Simulation summary

| Crystal | System | Functional | Remark | Result |
|---|---|---|---|---|
| Σ49 (9-14)[11-2] symmetric tilt grain boundary in bcc Ta | - | DFT-r2SCAN | not checked against measurements; may depend on the cell's size | work of separation 4.32 J/m² |
| Σ43 (761)[-111] symmetric tilt grain boundary in fcc Cu | - | RPBE | not checked against measurements | work of separation 2.13 J/m² |
| (201) twin in MnP-type NiSi | - | RPBE | not checked against measurements | work of separation 3.01 J/m² |
| coincidence interface of Si-terminated NiSi2(111) with Ti-terminated TiN(111) | 7:12 coincidence cell, rotation angle 10.9°, TiN strained by -2.8% and -2.8% | RPBE | the same calculation in r2SCAN missed its lab check; an idealized interface; its electronic or magnetic state is unsure | work of separation (each face keeping its interfacial atoms) 2.96 J/m² |
| Σ67 (972)[-111] symmetric tilt grain boundary in bcc Mo | - | DFT-PBEsol | not checked against measurements | work of separation 4.63 J/m² |
| W-W contact between bcc (110) faces with interfacial N at 3.5 at/nm² | from bottom to top, no twist between close-packed directions | RPBE | the same calculation in r2SCAN missed its lab check; an idealized interface | work of separation (at the weakest cut) 4.85 J/m² |
| symmetric [1-100] tilt GB on the (11-22) plane in hcp Hf | - | DFT-PBEsol | not checked against measurements; the boundary is a wide layer | work of separation 3.91 J/m² |
| (41-54) twin in WC-type MoP | - | DFT-PBEsol | not checked against measurements | work of separation 3.10 J/m² |